Simulation summary

polar orthorhombic (Pca21) HfO2 with Sc on 12.5% of the cation sites and Mo on 6.25% of the cation sites, σ = 0, Hf26Sc4Mo2O64 SQS (one configuration), monodomain, direction 1 = longest axis, direction 3 = +P defined from the fluorite structure / DFT (PBEsol) (remark: not checked against measurements) / elastic constant C11 323 GPa / elastic constant C22 359 GPa / elastic constant C33 366 GPa / elastic constant C23 116 GPa / elastic constant C13 92 GPa / elastic constant C12 119 GPa
silver (Ag) (No. 225), Be diffusion by exchange with a vacancy, Ag-site substitutional–vacancy pair, vacancy also on the Ag site / DFT (r2SCAN) / Bader charge of Be (at the transition state) 1.06 e / magnetic moment of Be (at the transition state) 0 μB / relaxation volume (at the transition state) -10.9 Å³ / shortest Be-Ag distance (at the transition state) 2.43 Å
amorphous In-Ga-Zn oxide (In:Ga:Zn = 1:4:1), O atom (bonded to 3 Ga; to 3 Ga and 1 Zn without the defect; 2.40 Å from the defect) at an O vacancy (charge +2; the missing O was bonded to 3 Ga; nearest metals Ga at 1.6 Å, Ga at 2.3 Å, Ga at 3.0 Å, Ga at 3.2 Å and Ga at 3.3 Å) / LAK on r2SCAN geometries (remark: such values missed their lab check; a learned potential made the glass; includes a lasting rearrangement of the glass) / quadrupole coupling C_Q of ¹⁷O 5.61 MHz
abstraction Ti(CH3)Cl3(g) + NH2(g) → Ti(CH2)Cl3(g) + NH3(g) / ωB97M-V//ωB97X-D3(BJ) (remark: this method missed its lab check on activation energies) / activation enthalpy at 298 K (from separated reactants, doublet path) 28.8 kJ/mol
Mo(CO)6 on Si-terminated tetragonal MoSi2(112) with 4.8 CH3 nm⁻² preadsorbed, simulation cell of 1.65 nm² in the surface plane / optB88-vdW//rev-vdW-DF2 (remark: the same calculation in rev-vdW-DF2 missed its lab check on clean surfaces; an adsorbed state may be short-lived; it binds differently on the clean surface) / change in adsorption energy from the clean surface (positive if weaker) 0.15 eV
bare bixbyite In2O3(111), recoil ejection of In from the surface, PKA: In, 5 In-O bonds to the surface, depth 0.87 Å below the highest atom, polar angle 25° from the outward normal, random unblocked azimuth, 1.78 nm² cell, 0 K / r2SCAN molecular dynamics (remark: not checked against measurements; it probably comes clear as an ion, and the cost of making it neutral is counted; a weaker kick sends it skimming sideways, and might free it in the end) / threshold recoil energy 16.9 eV / ratio of the threshold recoil energy to the frozen-atom removal energy 1.41
α-Ga2O3:Nb (R-3c) with Nb_Ga on 3.12% of Ga sites, 1.3×10²¹ cm⁻³, neutral dopants arranged periodically, fixed undoped r2SCAN cell, without spin-orbit interaction / DFT (r2SCAN) (remark: not checked against measurements; dopant states pin the Fermi level, so the carrier count is an estimate) / Fermi level above the conduction band edge (undoped host with as many electrons in rigid bands) 0.384 eV / density of states at the Fermi level (undoped host with as many electrons in rigid bands) 6.6e+20 per eV per cm³
aluminum (Al) (No. 225), Co_Al-N_i pair, supercell of 108 sites, d_pair = 1.96 Å, no host neighbors in common, CN(N–Al) = 3 / RPBE on rescaled r2SCAN geometries (remark: not checked against measurements) / binding energy (positive if they attract) -0.512 eV
In-Ga-O in the amorphous phase (In:Ga at. ratio 3:1), O atom (bonded to 1 In and 2 Ga; 3.18 Å from the defect) at an O vacancy (charge +2; the missing O was bonded to 2 In and 1 Ga; nearest metals Ga at 2.1 Å, In at 2.5 Å, In at 2.7 Å, In at 3.1 Å and In at 3.2 Å) / LAK on r2SCAN geometries (remark: such values missed their lab check; a learned potential made the glass) / quadrupole coupling C_Q of ¹⁷O 5.16 MHz
complexation equilibrium [Ge(H2O)4]²⁺ + HPO4²⁻ ⇌ [Ge(H2PO4)(OH)(H2O)] + 2 H2O in water, ligand, in any protonation state: phosphate / PBE0-D3(BJ)/SMD//B3LYP-D4 with 12 explicit outer waters (remark: the same calculation in ωB97M-V/SMD missed its lab check; the method's mean absolute error on like measurements is 3.3 log units) / log10 of the binding constant at 25 °C 10.9
baddeleyite (zirconia), Pt atom occupying a Zr lattice site, μ_tot(q = -3) = 1 μB, μ_tot(q = -4) = 0 μB, q = -4 in a metastable atomic configuration / DFT (r2SCAN) (remark: one charge is never the lowest (negative U); it has rearranged away from the named sites; the host also self-traps holes; such values missed their lab check) / emission width at 0 K (hole capture at charge -4) 0.46 eV
Pt at the Cu/TaN coincidence phase boundary, (111) plane of Cu against the Ta-terminated (0001) plane of WC-type TaN, interfacial solute density of one atom per 0.66 nm², 4:3 surface cells in coincidence at 30°, TaN side strained by -0.6% and -0.6% / DFT (r2SCAN) (remark: this method missed its lab check; an idealized interface, with no sites tried inside the TaN; the host has moments that may be an artifact; the conductor would break within itself first) / Rice-Wang change in the work of separation per solute atom (negative if embrittling) (solute on the Cu fracture surface) 0.23 eV / change in the work of separation per area (solute on the Cu fracture surface) 0.06 J/m²